Simulation summary

At the r2SCAN+rVV10 level, Ta(100) [Im-3m] deposited on CaSO4(010) [Cmcm] (remark: this method failed a lab check: work of separation) shows a work of separation of 0.502 J/m².
At the r2SCAN+rVV10 level, La2Zr2O7(110) [Fd-3m] deposited on CsPbCl3(110) [Pm-3m] shows a work of separation of 0.540 J/m², a shortest distance across of 2.19 Å and an interface dipole of -0.288 eV.
At the r2SCAN+rVV10 level, Sr2GeSe4(010) [Ama2] deposited on AlInAs2(100) [P-4m2] [zincblende (110)] shows a work of separation of 0.608 J/m², a shortest distance across of 2.52 Å and an interface dipole of -1.68 eV.
At the r2SCAN+rVV10 level, Co2Si(001) [Pnma] deposited on Nb3Si2(110) [P4/mbm] shows a work of separation of 4.77 J/m², a shortest distance across of 2.19 Å and a contact potential of 0.0432 eV.